Computed values

Ga₄P₃Sb (Amm2, no. 38), +1.5% strain applied along the [100] axis by LAK -> V/N 23.4 Å3/atom
Zr₂Ti₂CN₃ (R3̄m, no. 166), (0001) plane strained biaxially by +0.75% by r2SCAN -> V/N 11.1 Å3/atom
Fe₂Co₂PtNi (P4mm, no. 99), +2.4% (001) biaxial strain, out-of-plane dimension fixed by PBE -> density of states N(E) averaged over approximately EF ± 0.2 eV 0.714 states/eV per atom, electron spin polarization in an energy window around EF -59.48 %, maximum atom-resolved spin moment 2.862 μ_B, total energy per atom referenced to zero strain 16.74 meV atom⁻¹, direction-averaged in-plane stress σip (positive for tension) 8.985 GPa
LiF (I4/mmm, no. 139) by rev-vdW-DF2 -> lowest zone-center optical phonon frequency (negative if imaginary) 172.9 cm-1
Hf₂SiN₄ (Cc, no. 9) by MACE-MPA-0 (machine-learned potential) (remark: without LO-TO splitting) -> highest phonon wavenumber at q = 0 (without LO–TO splitting) 778 cm-1
VPtNi (C2/c, no. 15), (001) plane strained biaxially by +2.4% by PBEsol -> longest Pt–neighbour distance in the first coordination sphere 2.777 Å, out-of-plane strain normal to (001) -1.517 %
CsPbBr₃ (Pm3̄m, no. 221), in the unit cell of CsPbI₃ by r2SCAN -> average distance from each atom to its closest neighbor 3.437 Å, mean distance d_avg of the 2 nearest atoms from the Br site 3.174 Å
Si₂GeO₆ (C2, no. 5) by MACE-MPA-0+D3(BJ) (machine-learned potential) -> V/N 13.0 Å3/atom
In₂TeS (Fmmm, no. 69), +0.8% strain applied along the [001] axis by r2SCAN -> a-axis length 6.975 Å, b 11.72 Å, c lattice constant 11.86 Å, calculated density 5.333 g/cc, average distance from each atom to its closest neighbor 2.828 Å, distance from sulfur to the closest atom in its first coordination shell 2.506 Å
SnGe3O8 (C2/m), +1% uniaxial strain along [001], other dimensions held by PET-OMat-S+D3(BJ) (machine-learned potential) -> total energy per atom referenced to zero strain 0.898 meV atom⁻¹, uniaxial stress (tension positive) 2.769 GPa
Th3Ge2 (P4/mbm), -2.25% biaxial strain in the (001) plane by r2SCAN -> density of states N(E) averaged over approximately EF ± 0.2 eV 0.836 states/eV per atom, total energy per atom referenced to zero strain 12.57 meV atom⁻¹, direction-averaged in-plane stress σip (positive for tension) -3.351 GPa
Ta₃NbSe₁₀ (P4mm, no. 99) by optB88-vdW -> density of states N(E) averaged over approximately EF ± 0.4 eV 0.516 states/eV per atom
rock-salt RbI by LDA -> electron effective mass 0.30 mₑ [experiment: electron mass 0.72 m_e (polaron mass, cyclotron resonance)]
HfSiO₄ (Cmmm, no. 65) by PBEsol (remark: doubtful) -> calculated direct gap Eg,dir 1.795 eV
Ba₂TiSnO₆ (Fm3̄m, no. 225) by PBE -> lowest zone-center optical phonon frequency (negative if imaginary) 114.8 cm-1, one-third of the trace of the high-frequency dielectric tensor 5.333, mean long-wavelength refractive index 2.309, birefringence (ne − no) 0.000
ZnSnO₃ (R32, no. 155) by PBEsol -> hole effective mass (harmonic mean over directions) 1.659 mₑ
AlB5N6 (P-62m), -3% uniaxial strain along [1-100] by PBE+D3(BJ) -> mean ε_trans 0.476 %
PbSnO₂ (P4mm, no. 99) by GLLB-SC -> calculated band-gap energy 1.56 eV
RbAgCl2 (P-3m1) by PET-OMat-S (machine-learned potential) -> formation energy -1.27 eV/atom
Au4PbSnP4 (Amm2) by vdW-DF2 -> V/N 23.9 Å3/atom
Ga₃Al₃P₂As₄ (P3m1, no. 156), [11̄00], [0001] shear strain component = +3.38% by GLLB-SC (remark: doubtful) -> electron effective mass 0.31 mₑ
Ge₉Sn (R3m, no. 160) by PBE (remark: without LO-TO splitting) -> highest phonon wavenumber at q = 0 (without LO–TO splitting) 267 cm-1
SnI2, sheet, on the lattice of GeI2 by LDA -> electron affinity (EA) 3.28 eV
CsKCrF6 (F-43m), on the lattice of CsKMoF6 by PW91 -> density of states N(E) averaged over approximately EF ± 0.2 eV 0.834 states/eV per atom, electron spin polarization in an energy window around EF 100 %, maximum atom-resolved spin moment 1.845 μ_B